Computed values

We ran optB88-vdW on HfPtS₄ (space group P3̄m1) (biaxial ε_∥ = -2%, (0001) plane) and found that its strain energy is 10.31 meV atom⁻¹ and its average in-plane stress (σ_xx + σ_yy)/2 (tensile > 0) is -4.046 GPa.
We ran DFT-r2SCAN on Zr4C3P (space group Pm-3m) and found that its bulk modulus B_0 is 199 GPa.
When MgZnGeS₄ (space group I4̄) (-2.4% strain applied along the [110] axis) is calculated with DFT-PBEsol (remark: without LO-TO splitting), the highest phonon wavenumber at q = 0 (without LO–TO splitting) is 388 cm-1.
When CdZn₂Se₂S (space group Cc) is calculated with PET-MAD-S 1.6 (machine-learned potential), the bulk modulus B_0 is 60 GPa.
We ran PBEsol+DMFT on MnRh₂Ga (space group Fm3̄m) (+0.75% strain applied along the [001] axis) and found that its max. long-lived d moment (PM state) is 3.894 μB and its largest instantaneous d-shell magnetic moment is 4.012 μB.
We ran DFT-r2SCAN on Au₂Al₂STeSe₂ (space group C2) and found that its mean electronic dielectric constant ε_∞ is 7.823 and its directionally averaged long-wavelength refractive index is 2.797.
When BaPtGa₂ (space group R3̄m) is calculated with revTPSS, the near-Fermi-level density of states (DOS, window half-width ≈ 0.2 eV) is 0.810 states/eV per atom and the average band velocity magnitude at E_F is 4.472 10⁵ m/s.
We ran DFT-PBEsol on Ta₂WSi₆ (space group C222) (remark: without LO-TO splitting) and found that its highest phonon wavenumber at q = 0 (without LO–TO splitting) is 429 cm-1.
We ran MACE-MPA-0 (machine-learned potential) on W₂RhNi (space group Pmm2) and found that its ΔH_f is -0.05 eV/atom.
We ran DFT-PBEsol on Ba₂AuN (space group R3̄m) (remark: doubtful) and found that its directional harmonic mean hole mass ⟨1/m_h*⟩⁻¹ is 0.437 m_e.
When CsLiHgSe₂ (space group I4̄m2) is calculated with DFT-HSE06, the average volume per atom is 29.0 Å3/atom.
When GaAlN₂ (space group I4̄2d) (biaxial ε_∥ = +1.6%, (100) plane) is calculated with DFT-HSE06, the computed min. direct gap is 4.061 eV.